- Ag4TeS7 (space group P1): PET-OMat-S (machine-learned potential) (remark: doubtful: the cell and its end members may not have kept one structure) enthalpy of mixing ΔH<sub>mix</sub> from the Cc end members AgS<sub>2</sub> and AgTe<sub>2</sub> -27.22 meV/atom